Simulation summary

Ba3Sb2O8 in R-3m, no. 166 by r²SCAN → elastic stiffness constant C11 100 GPa, elastic stiffness constant C12 41.8 GPa, elastic stiffness constant C13 57.3 GPa, elastic stiffness constant C33 177 GPa, elastic stiffness constant C44 25.6 GPa, elastic stiffness constant C14 -4.1 GPa
Cu4As in I4/m, no. 87 by r²SCAN → intensity reflection coefficient at 450 nm 58 %, intensity reflection coefficient at 550 nm 61 %, intensity reflection coefficient at 633 nm 64 %, intensity reflection coefficient at 650 nm 65 %
TiPdAuAl in F-43m, no. 216 by r²SCAN → cell volume per atom 15.7 Å³ per atom
Er3Pt2Ga9 in Immm, no. 71 by r²SCAN → ρ × λ (worst axis) 35.0 ×10⁻¹⁶ Ω m²
Rb3N2F9 in P321, no. 150 by r²SCAN+rVV10 → mean net atomic charge of Rb from Bader analysis 0.89 e, mean net atomic charge of N from Bader analysis 0.93 e, mean net atomic charge of F from Bader analysis -0.50 e
La3Cu3Bi4 in I-43d, no. 220 by r²SCAN+rVV10 → shear modulus G 47.3 GPa, Young's modulus 116 GPa, Poisson's coefficient ν 0.23, density ρ 9.52 g cm⁻³, bulk modulus −V(∂P/∂V) 70.5 GPa, A^U 0.00
MoIr2Zn2 in Cmmm, no. 65 by r²SCAN (remark: elastically unstable) → density ρ 13.7 g cm⁻³
CuZn2IrO6 in P2_1/c, no. 14 by r²SCAN+U → Vzz(Cu) -9.99 ×10²¹ V/m², copper electric field gradient (EFG) asymmetry parameter 0.07, unsigned quadrupole coupling constant (QCC) of Cu 53.1 MHz, highest NQR transition frequency for Cu 26.6 MHz, Vzz(Zn) 3.93 ×10²¹ V/m², zinc electric field gradient (EFG) asymmetry parameter 0.91
TlMnPuBr6 in P-31c, no. 163 by r²SCAN+U+rVV10 shifted to the HSE06 gap → refractive index perpendicular to the c axis at 589 nm 1.88, refractive index at 589 nm for light polarized along c 1.85
Nb5Ag in Cmmm, no. 65 by r²SCAN → optical dielectric constant (real part, 633 nm) -10, imaginary part of the dielectric function at 633 nm 29
CaZn2Al2 in P4/nmm, no. 129 by r²SCAN → Vzz(Ca) 1.14 ×10²¹ V/m², calcium electric field gradient (EFG) asymmetry parameter 0.00, unsigned quadrupole coupling constant (QCC) of Ca 1.12 MHz, highest NQR transition frequency for Ca 0.241 MHz
Sc4GeBiSe2 in P2/m, no. 10 by r²SCAN → optical dielectric constant (real part, 633 nm) 7.1, imaginary part of the dielectric function at 633 nm 14
Sr2CuAu4Ge3 in P-4m2 by r²SCAN → N(EF) including spin-orbit coupling 0.34 per eV per atom
CoSO4 (cobalt(II) sulfate) in Pmn2_1, no. 31 by r²SCAN+U → heat of formation -1.51 eV atom⁻¹ [observed: CoSO4 (phase not stated): formation enthalpy -212 kcal/mol (298 K)]
CsUBS4 in P2_1/m, no. 11 by r²SCAN → average volume of cesium atoms by Bader partitioning 37.7 Å³, average volume of uranium atoms by Bader partitioning 19.3 Å³, average volume of boron atoms by Bader partitioning 3.8 Å³, average volume of sulfur atoms by Bader partitioning 27.9 Å³
Ti4CuZnN2 in P-6m2, no. 187 by r²SCAN → unscreened free-carrier plasma energy ħω_p 3.24 eV, minimum Drude plasma frequency over polarization directions 1.86 eV, lowest bulk plasmon energy 15.67 eV, solar energy absorption of an opaque layer 44 %, visible transmittance T_vis at a film thickness of 10 nm 26 %, hyperbolic bandwidth 0.00 eV